Calculated properties

With r2SCAN-L, we obtain for Zr2S3Te (P3m1) a density of states within about 0.2 eV of the Fermi level of 0.223 states/eV per atom. With MACE-MPA-0 (machine-learned potential), we obtain for tetragonal BaSrCa2P2O (I4mm, tetragonal) (-1% [001] uniaxial strain) an energy relative to the unstrained cell of 0.770 meV/atom and a uniaxial stress, positive in tension of -1.005 GPa. Calculations on Li2TlAsCl6 (R-3) with evGW0@PBEsol yield a computed band gap of 4.7 eV. Calculations on hexagonal TiSi2C3 (P6_3mc, hexagonal) with PET-MAD-S 1.6+D3(BJ) (machine-learned potential) yield a volume of 11 Å³ per atom. Calculations on orthorhombic CaMgAuAl (Cmc2_1, orthorhombic) with r2SCAN-L (remark: doubtful: it includes the strain energy of another functional's geometry) yield a formation energy of -0.5 eV per atom. Calculations on orthorhombic Ba3Y (Pmm2, orthorhombic) with DFT-r2SCAN yield a density of states within about 0.2 eV of the Fermi level of 1.595 states/eV per atom, a Drude plasma energy (mean over directions) of 2.141 eV and a resistivity times mean free path, ρλ (mean over directions) of 28.97 10⁻¹⁶ Ω m². Calculations on orthorhombic NiCuAl (Cmcm, orthorhombic) with DFT-r2SCAN yield a density of states within about 0.2 eV of the Fermi level of 0.280 states/eV per atom. Calculations on tetragonal Fr2KBiH2F4 (I4/mmm, tetragonal) with DFT-PBEsol yield a lowest optical phonon at the zone centre (negative if imaginary) of -51.30 cm⁻¹, a mean electronic relative permittivity of 3.156, a long-wavelength refractive index (mean over directions) of 1.777 and a birefringence (extraordinary less ordinary index) of 0.202.